Calculations on Cs2SiCl5I in #107 with PET-MAD-S 1.6+D3(BJ) (machine-learned potential) yield a lowest zone-center optical phonon frequency (negative if imaginary) of 46.22 cm-1.
Calculations on AsSeI in #11 with LDA yield a lowest zone-center optical phonon frequency (negative if imaginary) of 65.80 cm-1.
Calculations on Ti3Cu3SiGe2 in #189 with PET-OMat-S (machine-learned potential) yield a lowest zone-center optical phonon frequency (negative if imaginary) of 117.6 cm-1.
Calculations on Y3Ag2Ga in #123 with HSE06 yield a lowest zone-center optical phonon frequency (negative if imaginary) of 67.99 cm-1.
Calculations on Zr3TiO8 in #215 ((001) biaxial strain, ε = +0.8%) with PBEsol yield a lowest zone-center optical phonon frequency (negative if imaginary) of 132.2 cm-1, an average high-frequency dielectric constant of 5.851, a directionally averaged long-wavelength refractive index of 2.419 and a Δn (ne − no) of 0.001.
Calculations on CaBiTe3 in #12 with r²SCAN yield a lowest zone-center optical phonon frequency (negative if imaginary) of 30.18 cm-1.
With PBEsol, we obtain for AlB5N6 in #156 ((0001) biaxial strain, ε = +1.5%) a lowest zone-center optical phonon frequency (negative if imaginary) of 155.6 cm-1, an orientation-averaged phonon thermal conductivity at room temperature of 174.0 W m-1 K-1, a lattice thermal conductivity κ⊥ (normal to c) at room temperature of 223.5 W m-1 K-1 and an orientation-averaged phonon thermal conductivity at room temperature for isotopically pure material of 210.4 W m-1 K-1.
With PET-OMat-S (machine-learned potential), we obtain for ilmenite-type CoVO3 in #148 a lowest zone-center optical phonon frequency (negative if imaginary) of -216.7 cm-1.
Calculations on Si3Ge2Sn in P3m1 with PET-OMat-S (machine-learned potential) yield a lowest zone-center optical phonon frequency (negative if imaginary) of 36.09 cm-1.
Calculations on Sn3SiGe4 in #8 (under 0.5 GPa) with r²SCAN yield a lowest zone-center optical phonon frequency (negative if imaginary) of 37.68 cm-1.
Calculations on NaC2S2 in #12 with r²SCAN yield a lowest zone-center optical phonon frequency (negative if imaginary) of 77.59 cm-1, an average high-frequency dielectric constant of 4.497 and a directionally averaged long-wavelength refractive index of 2.121.
With SevenNet-l3i5 (machine-learned potential), we obtain for BaLaSc2O6 in #225 a lowest zone-center optical phonon frequency (negative if imaginary) of -223.0 cm-1.